Calculated properties

formula & case & method & tungsten–silicon distance for the 4 closest silicon neighbors [Å] & W–Si bond-stretching stiffness for each of the 4 Si atoms closest to W [eV/Å²] & W–Si distance (5th to 10th nearest Si atoms) [Å] & W–Si stretching force constant for the 5th to 10th nearest Si atoms [eV/Å²] \\
\hline
Si & Wᵢ, neutral charge state & DFT-r2SCAN & 2.44 & 6.9 & 2.75 & 2.9 \\